Calculated properties

At the LAK on r2SCAN geometries level, an O atom (bonded to 3 Ga; to 1 In and 3 Ga without the defect; 2.89 Å from the defect) at an O vacancy (charge 0; the missing O was bonded to 3 Ga; nearest metals Ga at 1.5 Å, Ga at 1.6 Å, Ga at 2.1 Å, Ga at 3.3 Å and Ga at 3.4 Å) in amorphous In-Ga oxide (In:Ga = 1:5) (remark: such values missed their lab check; a learned potential made the glass) shows a nuclear quadrupole coupling constant C_Q of ¹⁷O of 2.77 MHz.

According to r2SCAN meta-GGA, an O atom (bonded to 3 In and 1 Ga; 2.78 Å from the defect) at interstitial H (charge -1; as a hydroxyl; nearest metals In at 2.6 Å, In at 2.6 Å, In at 2.6 Å, Ga at 2.8 Å and In at 2.9 Å) in amorphous In-Ga oxide (In:Ga = 2:1) (remark: such values missed their lab check; a learned potential made the glass; it may ionize in a larger cell; metals trap two of the electrons, and in HSE06 such forms are almost never as stable as charge +1) has a nuclear quadrupole coupling constant C_Q of ¹⁷O of 1.62 MHz and a η<sub>Q</sub> of 0.25.

At the LAK on r2SCAN geometries level, an O atom (bonded to 3 Zn; 3.67 Å from the defect) at interstitial H (charge +1; as a hydroxyl; nearest metals In at 2.5 Å, Zn at 2.5 Å, Zn at 2.6 Å, Zn at 2.8 Å and Zn at 2.8 Å) in amorphous In-Zn oxide (In:Zn = 1:5) (remark: such values missed their lab check; a learned potential made the glass; includes a lasting rearrangement of the glass) shows a nuclear quadrupole coupling constant C_Q of ¹⁷O of 4.11 MHz.

At the HSE06 on r2SCAN geometries level, an O atom (bonded to 3 In and 1 Zn; 2.87 Å from the defect) at an O vacancy with one H 2.4 Å away (charge -1; as H on metal; the missing O was bonded to 2 In, 1 Ga and 1 Zn; the metals nearest to the vacant site are In at 1.5 Å, In at 1.8 Å, Zn at 2.6 Å, Ga at 2.9 Å and Zn at 3.7 Å) in amorphous mixed oxide of indium, gallium and zinc in the atomic proportions 5:1:3 (remark: such values missed their lab check; a learned potential made the glass; it may ionize in a larger cell; metals trap two of the electrons, and in HSE06 such forms are almost never as stable as charge +1) shows a nuclear quadrupole coupling constant C_Q of ¹⁷O of -2.30 MHz.

At the LAK on r2SCAN geometries level, an O atom (bonded to 3 In and 1 Zn; 3.26 Å from the defect) at interstitial H (charge -1; as a hydroxyl; nearest metals Zn at 2.4 Å, Zn at 2.4 Å, Zn at 2.4 Å, Ga at 2.6 Å and In at 2.7 Å) in amorphous mixed oxide of indium, gallium and zinc in the atomic proportions 5:1:6 (remark: such values missed their lab check; a learned potential made the glass; it may ionize in a larger cell; metals trap two of the electrons, and in HSE06 such forms are almost never as stable as charge +1; includes a lasting rearrangement of the glass) shows a nuclear quadrupole coupling constant C_Q of ¹⁷O of 2.84 MHz.

At the LAK on r2SCAN geometries level, an O atom (bonded to 2 In and 1 Ga; 2.63 Å from the defect) at an O vacancy with one H 3.2 Å away (charge -1; as H on metal; the missing O was bonded to 3 In and 1 Ga; the metals nearest to the vacant site are Ga at 1.7 Å, In at 1.8 Å, In at 2.5 Å, Ga at 3.6 Å and Ga at 3.7 Å) in amorphous indium gallium oxide with an atomic In:Ga ratio of 1:1 (remark: such values missed their lab check; a learned potential made the glass; metals trap two of the electrons, and in HSE06 such forms are almost never as stable as charge +1) shows a nuclear quadrupole coupling constant C_Q of ¹⁷O of 5.19 MHz.

According to r2SCAN meta-GGA, an O atom (bonded to 2 Ga and 1 Zn at 1.83 to 2.13 Å) in amorphous Ga-Zn oxide (Ga:Zn = 2:1) (defect-free, quenched sample 3) (remark: such values missed their lab check; a learned potential made the glass; the sign means little, as η is near 1) has a nuclear quadrupole coupling constant C_Q of ¹⁷O of -4.77 MHz and a η<sub>Q</sub> of 0.90.

According to HSE06 on r2SCAN geometries, an O atom (bonded to 1 In and 3 Zn at 1.96 to 2.23 Å) in amorphous indium zinc oxide with an atomic In:Zn ratio of 1:3 (quenched sample no. 7, free of defects) (remark: such values missed their lab check; a learned potential made the glass) has a nuclear quadrupole coupling constant C_Q of ¹⁷O of -2.27 MHz.

At the r2SCAN meta-GGA level, an O atom (bonded to 1 In and 3 Ga; 3.91 Å from the defect) at interstitial H (charge -1; as H on metal; nearest metals In at 1.8 Å, Ga at 1.9 Å, Ga at 2.6 Å, In at 2.7 Å and Ga at 3.2 Å) in amorphous indium gallium oxide with an atomic In:Ga ratio of 1:2 (remark: such values missed their lab check; a learned potential made the glass; usually not the lowest form at this charge) shows a nuclear quadrupole coupling constant C_Q of ¹⁷O of 1.43 MHz and a η<sub>Q</sub> of 0.46.

According to HSE06 on r2SCAN geometries, an O atom (bonded to 1 Ga and 3 Zn; 2.56 Å from the defect) at an O vacancy holding two H (charge 0; as two H on metals; the missing O was bonded to 2 In and 2 Zn; nearest metals Zn at 1.8 Å, In at 2.2 Å, In at 2.4 Å, Zn at 2.6 Å and Ga at 3.3 Å) in amorphous In-Ga-Zn oxide (In:Ga:Zn = 1:1:2) (remark: such values missed their lab check; a learned potential made the glass) has a nuclear quadrupole coupling constant C_Q of ¹⁷O of 2.44 MHz.

At the HSE06 on r2SCAN geometries level, an O atom (bonded to 2 In and 2 Zn at 2.03 to 2.26 Å) in amorphous indium zinc oxide with an atomic In:Zn ratio of 1:2 (quenched sample no. 3, free of defects) (remark: such values missed their lab check; a learned potential made the glass; the sign means little, as η is near 1) shows a nuclear quadrupole coupling constant C_Q of ¹⁷O of -1.88 MHz.

According to r2SCAN meta-GGA, an O atom (of a hydroxyl; neighbours Ga at 2.05 Å (which has 6 O), In at 2.15 Å (6 O); H at 0.973 Å; 0.97 Å from the defect) at interstitial H (charge +1; as a hydroxyl; nearest metals Ga at 2.2 Å, In at 2.6 Å, In at 3.0 Å, Ga at 3.1 Å and In at 3.2 Å) in amorphous indium gallium oxide with an atomic In:Ga ratio of 3:1 (remark: such values missed their lab check; a learned potential made the glass; the sign means little, as η is near 1) has a nuclear quadrupole coupling constant C_Q of ¹⁷O of 5.95 MHz and a η<sub>Q</sub> of 0.94.

According to r2SCAN meta-GGA, an O atom (bonded to 3 In and 1 Zn; 2.56 Å from the defect) at an O vacancy with one H 2.2 Å away (charge -1; as H on metal; the missing O was bonded to 4 In; the metals nearest to the vacant site are In at 1.8 Å, In at 2.0 Å, In at 2.4 Å, In at 2.6 Å and In at 3.7 Å) in amorphous mixed oxide of indium, gallium and zinc in the atomic proportions 3:1:1 (remark: such values missed their lab check; a learned potential made the glass; it may ionize in a larger cell; metals trap two of the electrons, and in HSE06 such forms are almost never as stable as charge +1) has a nuclear quadrupole coupling constant C_Q of ¹⁷O of 2.45 MHz and a η<sub>Q</sub> of 0.56.

At the HSE06 on r2SCAN geometries level, an O atom (bonded to 4 Zn at 1.92 to 2.03 Å) in amorphous gallium zinc oxide with an atomic Ga:Zn ratio of 1:1 (quenched sample no. 3, free of defects) (remark: such values missed their lab check; a learned potential made the glass) shows a nuclear quadrupole coupling constant C_Q of ¹⁷O of -2.82 MHz.

According to HSE06 on r2SCAN geometries, an O atom (bonded to 3 In and 1 Ga; 1.80 Å from the defect) at interstitial H (charge +1; as a hydroxyl; nearest metals Ga at 2.5 Å, In at 2.6 Å, In at 2.7 Å, In at 2.8 Å and In at 2.8 Å) in amorphous mixed oxide of indium, gallium and zinc in the atomic proportions 3:2:1 (remark: such values missed their lab check; a learned potential made the glass) has a nuclear quadrupole coupling constant C_Q of ¹⁷O of 3.39 MHz.

According to LAK on r2SCAN geometries, an O atom (bonded to 1 In, 1 Ga and 2 Zn; 2.88 Å from the defect) at an O vacancy (charge +2; the missing O was bonded to 2 Ga and 1 Zn; nearest metals Ga at 1.9 Å, Zn at 2.1 Å, Ga at 2.6 Å, Ga at 3.2 Å and Zn at 3.3 Å) in amorphous mixed oxide of indium, gallium and zinc in the atomic proportions 1:3:2 (remark: such values missed their lab check; a learned potential made the glass) has a nuclear quadrupole coupling constant C_Q of ¹⁷O of 2.51 MHz.